At the B3LYP-D4/C-PCM level, the fourth transition state in the aqueous cleavage of the In-As bond of In(OH)2(H2O)-AsH2 (a cluster model of InAs) by HF2⁻ (3 further explicit waters, etchant at 1 mol/L, a path on which the metal first binds the new group; at this point: In-As breaks) (remark: the vibrations don't confirm a saddle) shows a distance between the central In and the leaving As of 3.259 Å and a magnitude of the imaginary wavenumber of 22 cm⁻¹.